Computed values

[HSE06 on r²SCAN geometries] a-Ga-Zn-O (cation ratio Ga:Zn = 1:1), Zn atom (with a share of the trapped electrons; neighbours O at 1.95, 1.98 and 2.03 Å; nearest metal Zn at 2.48 Å; 2.08 Å from the defect) at an O vacancy (charge 0; the missing O was bonded to 1 Ga and 3 Zn; nearest metals Zn at 1.4 Å, Zn at 1.8 Å, Zn at 2.1 Å, Ga at 2.2 Å and Ga at 3.5 Å) (remark: such values missed their lab check; a learned potential made the glass): C_Q(⁶⁷Zn) = 23.2 MHz, η_Q = 0.63
[r²SCAN] a-In-Zn-O (cation ratio In:Zn = 1:3), Zn atom (bonded to 3 O and 1 H; to 5 O without the defect; 1.70 Å from the defect) at an O vacancy with one H 2.5 Å away (charge -1; as H on metal; the missing O was bonded to 1 In and 3 Zn; the metals nearest to the vacant site are Zn at 1.5 Å, Zn at 1.7 Å, In at 2.1 Å, Zn at 2.1 Å and Zn at 3.1 Å) (remark: such values missed their lab check; a learned potential made the glass; it may ionize in a larger cell; metals trap two of the electrons, and in HSE06 such forms are almost never as stable as charge +1): C_Q(⁶⁷Zn) = -19.5 MHz, η_Q = 0.58
[r²SCAN] a-Ga-Zn-O (cation ratio Ga:Zn = 1:5), Zn atom (bonded to 4 O; 3.19 Å from the defect) at an O vacancy (charge +2; the missing O was bonded to 5 Zn; nearest metals Zn at 2.3 Å, Zn at 2.3 Å, Zn at 2.4 Å, Zn at 2.6 Å and Zn at 2.7 Å) (remark: such values missed their lab check; a learned potential made the glass; includes a lasting rearrangement of the glass): C_Q(⁶⁷Zn) = 31.1 MHz, η_Q = 0.32
[HSE06 on r²SCAN geometries] a-Ga-Zn-O (cation ratio Ga:Zn = 2:1), Zn atom (bonded to 4 O; 3.30 Å from the defect) at an O vacancy with one H 3.4 Å away (charge +1; as H on metal; the missing O was bonded to 2 Ga and 1 Zn; the metals nearest to the vacant site are Ga at 1.7 Å, Ga at 2.0 Å, Zn at 2.1 Å, Ga at 3.3 Å and Zn at 3.4 Å) (remark: such values missed their lab check; a learned potential made the glass): C_Q(⁶⁷Zn) = 16.0 MHz